DFT results

Zr$_{33}$PdAu$_{11}$C$_{30}$ in No. 143 by DFT-r2SCAN → enthalpy of formation -0.85 eV per atom